{"formula": "cubic Ba4Cu3O7", "sg": "I-43m, cubic", "xc": "r²SCAN+U", "total magnetic moment per atom [μB per atom]": 0.00}
{"formula": "monoclinic Sr11CaGdBi11Cu12S36", "sg": "Pm, monoclinic", "xc": "DFT-HSE06", "calculated VBM–CBM gap [eV]": 2.16}
{"formula": "rhombohedral Ti3V2W(PO4)6", "sg": "R3, rhombohedral", "xc": "r²SCAN+U", "remark": "the magnetic order is undecided", "total magnetic moment per atom [μB per atom]": 0.11}
{"formula": "In9Se8", "sg": "P-6m2", "xc": "r²SCAN+rVV10", "D_calc [g/cm³]": 4.95, "decomposition energy ΔE_d (compound minus competing phases) [meV/atom]": 90, "crystal binding energy relative to isolated atoms [eV atom⁻¹]": 3.20, "density of states at the Fermi level [per eV per atom]": 0.27}
{"formula": "orthorhombic NiP", "sg": "Cmc2_1, orthorhombic", "xc": "DFT-r2SCAN", "D_calc [g/cm³]": 6.09, "decomposition energy ΔE_d (compound minus competing phases) [meV/atom]": 45, "crystal binding energy relative to isolated atoms [eV atom⁻¹]": 4.45, "density of states at the Fermi level [per eV per atom]": 0.37}
{"formula": "tetragonal Zn4Sb2Te3", "sg": "P-4m2, tetragonal", "xc": "r²SCAN+rVV10", "bulk modulus B_0 [GPa]": 48}
{"formula": "orthorhombic Cs2NdTbTe4", "sg": "Pmma, orthorhombic", "xc": "DFT-HSE06", "remark": "4f levels left out", "calculated VBM–CBM gap [eV]": 1.97}
{"formula": "triclinic Zn8FeGa3O9N3", "sg": "P1, triclinic", "xc": "DFT-r2SCAN", "modulus of elasticity in shear [GPa]": 49, "Young modulus [GPa]": 133}